Simulation summary

* HfZrO4 [Pc], substitutional nitrogen impurity at the oxygen site next to a substitutional strontium impurity at the hafnium site, ordered alloy, lowest-energy configuration for each charge state: DD-r2SCAN (remark: not checked against measurements) double donor level (2+/+) above Ev 1.91 eV, ∂(ε(+2/+1) − E_VBM)/∂P -17 meV/GPa, d[EC − ε(+2/+1)]/dP 31 meV/GPa
* monoclinic HfO2 [P21/c], S on O's site next to interstitial H, on the O site with 3 Hf neighbours at a mean 2.08 Å, net spin 1 μB at charge +2 and 0 μB at charge +1: HISS (remark: it has rearranged away from the named sites; one charge is never the lowest (negative U); this method missed its lab check) double donor level (2+/+) above Ev 1.83 eV, double donor level (2+/+) below Ec 4.74 eV
* diamond cubic Si, substitutional gallium next to interstitial chromium, net spin moment: 4 μB for charge +1, 5 μB for charge 0: r2SCAN (remark: this method missed its lab check) donor level (+/0) above Ev 0.11 eV, donor level (+/0) below Ec 0.66 eV
* rock-salt PbSe [Fm-3m], I on Se's site: DD-RSH-CAM + a hydrogenic model with r2SCAN's band mass (remark: spin-orbit coupling matters here, and is left out; this method missed its lab check) donor level (+/0) above Ev 0.54 eV, donor level (+/0) below Ec 0.00 eV
* cubic GaAl3P4 [P-43m], interstitial arsenic, ordered alloy: G0W0 from r2SCAN + r2SCAN relaxation energies (remark: a lower state may be missing; not converged with the cell's size; not checked against measurements) transition level (+/-) above Ev 1.69 eV
* Aurivillius-phase SrBi2Ta2O9 [Cmc21], substitutional tungsten impurity at the strontium site: r2SCAN with HSE06 band edges (remark: spin-orbit coupling matters here, and is left out; less sure for a partly filled d or f shell; the host's gap is unsure) donor level (+/0) above Ev 3.74 eV, donor level (+/0) below Ec 0.03 eV
* alpha-Al2O3, substitutional silicon impurity at the aluminum site next to interstitial hydrogen, net magnetization 1 μB (q = -1), 0 μB (q = -2), metastable geometry for q = -1: HISS (remark: it has rearranged away from the named sites; this method missed its lab check) double acceptor level (-/2-) above Ev 7.22 eV, double acceptor level (-/2-) below Ec 2.22 eV
* orthorhombic MgZnO2 [Pmc21], substitutional iron impurity at the zinc site, ordered alloy: DD-RSH-CAM (remark: less sure for a partly filled d or f shell; the host's gap may be too wide; this method missed its lab check) transition level (3+/+) above Ev 1.00 eV, transition level (3+/+) below Ec 4.73 eV, donor level (+/0) above Ev 4.62 eV, donor level (+/0) below Ec 1.11 eV
* vacancy of In beside an adatom of H in free-standing monolayer InSe: HSE06 (remark: one charge is never the lowest in HSE06 (negative U); such values missed their lab check) donor level (+/0) above Ev 0.09 eV, donor level (+/0) below Ec 2.18 eV, ε(+1/0) − E_vac -6.35 eV
* 4H-SiC, substitutional boron impurity at the silicon site next to a carbon self-interstitial, energetically preferred configuration in each charge state: r2SCAN (remark: its two charges lie on unlike sites or axes; not checked against measurements) donor level (+/0) above Ev 1.32 eV, ∂(ε(+1/0) − E_VBM)/∂P 4 meV/GPa, d[EC − ε(+1/0)]/dP -2 meV/GPa
* orthorhombic Si2CN4 [Aea2], substitutional antimony impurity at the carbon site: r2SCAN with HSE06 band edges (remark: an unsure finite-size correction; the carriers may be the host's own; a charge may not be stable; the host's gap may be too narrow; this method missed its lab check) triple acceptor level (2-/3-) above Ev 5.04 eV, triple acceptor level (2-/3-) below Ec 0.73 eV
* alpha-quartz GeO2, substitutional vanadium impurity at the germanium site: HSE06 (remark: less sure for a partly filled d or f shell; the host's gap may be too narrow; this method missed its lab check) donor level (+/0) above Ev 3.30 eV, donor level (+/0) below Ec 2.29 eV, acceptor level (0/-) above Ev 4.86 eV, acceptor level (0/-) below Ec 0.72 eV
* tetragonal HfSiO4 [I41/amd], substitutional nickel impurity at the hafnium site, net spin moment: 3 μB for charge +1, 2 μB for charge 0: HISS (remark: this method missed its lab check) donor level (+/0) above Ev 1.17 eV, donor level (+/0) below Ec 7.03 eV
* cubic C [Fd-3m], substitutional aluminum next to substitutional aluminum, energetically preferred configuration in each charge state: HSE06 donor level (+/0) above Ev 0.54 eV, ∂(ε(+1/0) − E_VBM)/∂P 2 meV/GPa, d[EC − ε(+1/0)]/dP 3 meV/GPa
* low quartz (SiO2), substitutional carbon impurity at the silicon site next to interstitial hydrogen, net magnetization 1 μB (q = 0), 0 μB (q = -1), metastable geometry for q = -1: HISS (remark: it has rearranged away from the named sites; one charge is never the lowest (negative U); this method missed its lab check) acceptor level (0/-) above Ev 7.01 eV, acceptor level (0/-) below Ec 1.96 eV
* wurtzite AlN [P63mc], Ta on Al's site, net spin 1 μB at charge +1 and 2 μB at charge 0: DD-r2SCAN donor level (+/0) above Ev 4.50 eV, donor level (+/0) below Ec 2.14 eV